According to HSE06+D3(BJ), a two-dimensional crystal of LaAuSTe (R$\bar{3}$m) (1L) has an ionisation energy of 5.28 eV.